When BiSbF8 (P21/m) is calculated with r²SCAN+rVV10, the ratio of bulk to shear moduli (K/G) is 2.40, the v_l is 3.23 km s⁻¹, the transverse speed of sound is 1.67 km s⁻¹, the Debye velocity is 1.87 km s⁻¹, the Debye temp. is 230 K and the κ_L,min is 0.62 W/m·K.
We ran HSE06 on Hf4TiN4 (I4/m) and found that its theoretical energy band gap is 0.00 eV.
When Ti₅WAl₂ (No. 139) is calculated with r2SCAN, the average net Bader charge per Ti atom is 0.86 e, the average net Bader charge per W atom is -2.52 e and the average net Bader charge per Al atom is -0.88 e.
We ran r2SCAN on Sr₂RuH₆ (No. 225) and found that its valence-band separation E_v1 − E_v2 is 0.00 eV.
When Mg₂In₅ (No. 139) is calculated with r2SCAN, the R at λ = 450 nm is 78 %, the R at λ = 550 nm is 75 %, the R at λ = 633 nm is 74 % and the R at λ = 650 nm is 74 %.
When NiMn₃Cm₄O₁₂ (No. 2) is calculated with r²SCAN+U, the m(Ni) is -1.65 μB.
We ran r2SCAN on PdTiO4 (I41md) and found that its nearest-neighbour Ti–O distance is 1.91 angstrom and its nearest-neighbour Pd–O distance is 1.98 angstrom.
When NbVFe (No. 38) is calculated with r2SCAN, the electron occupation of the 4d subshell per niobium atom is 4.3, the centre of gravity of the occupied Nb 4d states with respect to the Fermi energy is -1.91 eV, the electron occupation of the 3d subshell per vanadium atom is 4.0, the centre of gravity of the occupied V 3d states with respect to the Fermi energy is -1.69 eV, the electron occupation of the 3d subshell per iron atom is 6.7 and the centre of gravity of the occupied Fe 3d states with respect to the Fermi energy is -2.60 eV.
When La₂Cu₂O₅ (No. 2) is calculated with r2SCAN, the ratio of bulk to shear moduli (K/G) is 2.35, the v_l is 5.73 km s⁻¹, the transverse speed of sound is 2.99 km s⁻¹, the Debye velocity is 3.34 km s⁻¹, the Debye temp. is 424 K and the κ_L,min is 1.2 W/m·K.
When La₂Pt₃CuSb₄ (No. 115) is calculated with r2SCAN, the electron occupation of the 3d subshell per copper atom is 9.8, the centre of gravity of the occupied Cu 3d states with respect to the Fermi energy is -3.31 eV, the electron occupation of the 5s subshell per antimony atom is 1.6, the centre of gravity of the occupied Sb 5s states with respect to the Fermi energy is -10.19 eV, the electron occupation of the 5p subshell per antimony atom is 3.4 and the centre of gravity of the occupied Sb 5p states with respect to the Fermi energy is -4.10 eV.
We ran r2SCAN on La₃NiIr (No. 12) and found that its average atomic basin volume of lanthanum from Bader analysis is 28.9 Å^3, its average atomic basin volume of nickel from Bader analysis is 26.4 Å^3 and its average atomic basin volume of iridium from Bader analysis is 33.2 Å^3.
We ran r²SCAN+rVV10 on BiMnSn2Se5 (Cmc21) and found that its elastic constant C44 is 6.2 GPa, its elastic constant C55 is 15.0 GPa and its elastic constant C66 is 7.3 GPa.
When C₄H₈ErNO₈ (No. 4) is calculated with r²SCAN+rVV10, the m_e* (DOS) is 5.2 m_e, the CB effective density of states at room temperature is 3e+20 cm^-3, the ΔE to next CB is 0.04 eV, the effective mass (holes) is 9.6 m_e, the density of states effective mass of holes is 11 m_e and the N_V (300 K) is 9.4e+20 cm^-3.
When Sr₂CrO₄ (No. 62) is calculated with r²SCAN+U, the m_e* (DOS) is 0.72 m_e, the CB effective density of states at room temperature is 1.5e+19 cm^-3, the energy distance to the next-lowest conduction band with the same spin orientation is 0.25 eV, the energy offset to the CBM of the other spin channel is 0.61 eV, the effective mass (holes) is 4.6 m_e and the density of states effective mass of holes is 3.9 m_e.
When Sc2Ga2Al (Fdd2) is calculated with r2SCAN, the heat of formation is -0.61 eV per atom.
We ran r2SCAN on GaRhF₆ (No. 148) and found that its m_e* in the ab plane is 3.7 m_e and its m_e* along c is 1.9 m_e.